When C4H14N2O11S2U (space group C2/c) is calculated with r2SCAN+rVV10 shifted to the HSE06 gap, the RI at 589 nm (along b) is 1.64, the n (λ = 589 nm, E at 29° to c) is 1.68 and the refractive index at 589 nm in a direction 13° from the a axis is 1.69.

We ran r2SCAN+rVV10 shifted to the HSE06 gap on C20H11ClN2O2 (space group P-1) and found that its n (λ = 589 nm, E at 49° to c) is 1.67, its refractive index at 589 nm in a direction 37° from the a axis is 2.04 and its index of refraction at 25° to the b-axis for a wavelength of 589 nm is 2.22.

When Fe2V3O8 (space group Cmc21) is calculated with r2SCAN+U shifted to the HSE06 gap, the n (E ∥ a, λ = 589 nm) is 2.67, the RI at 589 nm (along b) is 3.28 and the RI at 589 nm (along c) is 2.46.

When RhSbSe (space group Pca21) is calculated with r2SCAN shifted to the HSE06 gap, the n (E ∥ a, λ = 589 nm) is 5.28, the RI at 589 nm (along b) is 5.71 and the RI at 589 nm (along c) is 5.27.